Calculated properties

We ran r2SCAN+rVV10 on triclinic Na₂Al₂Te₃S in P1 and found that its formation energy per atom is -0.94 eV per atom.